Simulation summary

Within PBEsol on HSE06 geometries, a vacancy on the C sublattice paired with a Sc substitutional on Si in 4H-CSi (4H polytype, charge -2, spin 1/2, on the hexagonal site of C and the quasi-cubic site of Si, about Cs symmetry, nucleus: Si with 3 C at 1.90 to 1.95 Å, 2.73 Å from the atom with the most spin, mean of 2 alike) (remark: the isotropic part lacks core polarization) is found to have a ²⁹Si Fermi contact term of -235 MHz and an anisotropic part b of the silicon-29 hyperfine interaction (where A∥ = a + 2b) of -22.3 MHz.